formula  symmetry  case  measured  theory  result
lead copper oxide (PbCu3O4)  Pm-3n  -  -  r²SCAN+U  volumetric mass density 8.23 g/cm^3; E_hull (compound itself excluded from the hull) 186 meV/atom; DOS(EF) 0.44 per eV per atom
Zr6SiBr12  R-3  -  -  r²SCAN+rVV10  volumetric mass density 4.93 g/cm^3; E_hull (compound itself excluded from the hull) 88 meV/atom; E_coh 4.52 eV/atom
Sm2Ru2Sn  C2/c  -  -  r2SCAN  volumetric mass density 9.25 g/cm^3; E_hull (compound itself excluded from the hull) 9 meV/atom; DOS(EF) 0.33 per eV per atom
praseodymium rhodium boride (PrRh4B4)  P42/nmc  -  -  r2SCAN  volumetric mass density 9.18 g/cm^3; E_hull (compound itself excluded from the hull) 60 meV/atom; DOS(EF) 0.52 per eV per atom
tetragonal perovskite SnTiO3  -  -  -  r²SCAN+U  volumetric mass density 5.37 g/cm^3; E_hull (compound itself excluded from the hull) 100 meV/atom
Sr8B7O2N11S4  C2  -  -  r²SCAN+rVV10  volumetric mass density 3.42 g/cm^3; E_hull (compound itself excluded from the hull) 76 meV/atom; E_coh 5.76 eV/atom
MnLi31O8SeCl15  P2  -  -  r2SCAN  volumetric mass density 2.22 g/cm^3; E_hull (compound itself excluded from the hull) 39 meV/atom; E_coh 3.69 eV/atom
barium titanium oxide (Ba2Ti3O8)  C2/m  -  Ba2Ti3O8 (phase not stated): density 5.91 g/cm³  r2SCAN  volumetric mass density 4.83 g/cm^3; E_hull (compound itself excluded from the hull) 76 meV/atom; E_coh 6.45 eV/atom
barium cadmium hafnium oxide (Ba2CdHfO5)  Pmma  -  -  r2SCAN  volumetric mass density 7.20 g/cm^3; E_hull (compound itself excluded from the hull) 78 meV/atom; E_coh 5.72 eV/atom
FeMgSr2Si4O12  I4  -  -  r2SCAN  volumetric mass density 3.43 g/cm^3; E_hull (compound itself excluded from the hull) 90 meV/atom; E_coh 6.03 eV/atom
Cs24Sn7As2Te22Se  P1  no spin  -  HSEsol  volumetric mass density 4.61 g/cm^3
Sc-Zr-W-Ru compound Sc2ZrWRu4  R-3m  -  -  r2SCAN  volumetric mass density 9.95 g/cm^3; E_hull (compound itself excluded from the hull) 3 meV/atom; E_coh 6.41 eV/atom; DOS(EF) 0.12 per eV per atom
lanthanum ruthenium silicide (La8Ru3Si12)  P-6m2  -  -  r2SCAN  volumetric mass density 5.61 g/cm^3; E_hull (compound itself excluded from the hull) 44 meV/atom; E_coh 5.42 eV/atom; DOS(EF) 0.42 per eV per atom
lithium zirconium niobium nitride (LiZrNbN3)  Cmcm  -  -  PBEsol  volumetric mass density 6.09 g/cm^3; E_hull (compound itself excluded from the hull) 60 meV/atom; DOS(EF) 0.21 per eV per atom
cesium scandium sulfide (CsSc20S22)  Pmm2  -  -  PBEsol  volumetric mass density 3.57 g/cm^3; E_hull (compound itself excluded from the hull) 18 meV/atom; DOS(EF) 0.45 per eV per atom
TaOI3  C2/m  -  -  r²SCAN+rVV10  volumetric mass density 6.18 g/cm^3; E_hull (compound itself excluded from the hull) 7 meV/atom; E_coh 4.37 eV/atom
BeSiN2  Pca21  -  BeSiN2 (wurtzite, P63mc): density 3.12 g/cm³ (pycnometric)  r2SCAN  volumetric mass density 3.25 g/cm^3; E_hull (compound itself excluded from the hull) -142 meV/atom; E_coh 5.91 eV/atom
W8SnCr7Sr16O48  R3  -  -  r²SCAN+U  volumetric mass density 6.93 g/cm^3; E_hull (compound itself excluded from the hull) 53 meV/atom
Al3Be2Zn2Li3S10  Pna21  -  -  r2SCAN  volumetric mass density 2.57 g/cm^3; E_hull (compound itself excluded from the hull) 20 meV/atom; E_coh 4.08 eV/atom
TaNbRe2  Fm-3m  -  -  r2SCAN  volumetric mass density 16.55 g/cm^3; E_hull (compound itself excluded from the hull) 1 meV/atom; E_coh 7.80 eV/atom; DOS(EF) 0.23 per eV per atom
GaAgTeSe  I212121  -  -  r²SCAN+rVV10  volumetric mass density 5.85 g/cm^3; E_hull (compound itself excluded from the hull) 14 meV/atom; E_coh 3.23 eV/atom
sodium zirconium nitride (Na11Zr24N36)  Cm  -  -  r2SCAN  volumetric mass density 5.10 g/cm^3; E_hull (compound itself excluded from the hull) 71 meV/atom; E_coh 6.05 eV/atom; DOS(EF) 0.20 per eV per atom
ordered Sn0.125Ge0.875  P-43m  -  -  r2SCAN  volumetric mass density 5.35 g/cm^3; E_hull (compound itself excluded from the hull) 35 meV/atom; E_coh 3.77 eV/atom
SnSr3SeS3  R3m  -  -  r2SCAN  volumetric mass density 4.06 g/cm^3; E_hull (compound itself excluded from the hull) 24 meV/atom; E_coh 4.44 eV/atom
V3TaSiTe4  Ama2  -  -  PBEsol  volumetric mass density 6.12 g/cm^3; E_hull (compound itself excluded from the hull) 5 meV/atom; DOS(EF) 0.25 per eV per atom
InAg2BSe4  I-4  -  -  r2SCAN  volumetric mass density 5.81 g/cm^3; E_hull (compound itself excluded from the hull) 32 meV/atom; E_coh 3.38 eV/atom
IrCd4  Im-3m  -  -  r2SCAN  volumetric mass density 8.86 g/cm^3; E_hull (compound itself excluded from the hull) 60 meV/atom; E_coh 2.32 eV/atom; DOS(EF) 0.51 per eV per atom
potassium lanthanum indium telluride (KLa3In2Te3)  P3m1  -  -  r²SCAN+rVV10  volumetric mass density 5.73 g/cm^3; E_hull (compound itself excluded from the hull) 0 meV/atom; E_coh 4.35 eV/atom; DOS(EF) 0.26 per eV per atom
Y-Ga compound YGa2  P6/mmm  -  -  r2SCAN  volumetric mass density 6.07 g/cm^3; E_hull (compound itself excluded from the hull) -63 meV/atom; E_coh 4.04 eV/atom; DOS(EF) 0.36 per eV per atom
strontium beryllium tin oxide (SrBe4SnO7)  P63mc  -  -  r²SCAN+rVV10  volumetric mass density 4.96 g/cm^3; E_hull (compound itself excluded from the hull) -30 meV/atom; E_coh 6.02 eV/atom
nickel zinc silicide (Ni2ZnSi3)  R3m  -  -  r2SCAN  volumetric mass density 5.58 g/cm^3; E_hull (compound itself excluded from the hull) 28 meV/atom; E_coh 4.46 eV/atom; DOS(EF) 0.29 per eV per atom
SrHgS2  R-3m  -  -  r2SCAN  volumetric mass density 4.31 g/cm^3; E_hull (compound itself excluded from the hull) 67 meV/atom; E_coh 3.34 eV/atom